Mg2CdSnS4 (R3m) | DFT (PBEsol) | E$_{form}$ -1.0 eV atom⁻¹
Ag$_2$CuMg$_3$ (P4/mmm) | PET-MAD-S 1.6 (machine-learned potential) | E$_{form}$ -0.2 eV atom⁻¹
Cs2NaRhCl6 (P-3m1) | r2SCAN meta-GGA | E$_{form}$ -1.7 eV atom⁻¹
Sn$_2$F$_3$I (Cmcm) | r2SCAN+SOC | E$_{form}$ -2.0 eV atom⁻¹